First-principles data

Calculations on NbBa2As3 (Pnma, #62) (spin-unpolarized) with r2SCAN+rVV10 yield a D_calc of 5.26 g/cm^3 and a cohesive energy (E_coh) of 4.52 eV/atom.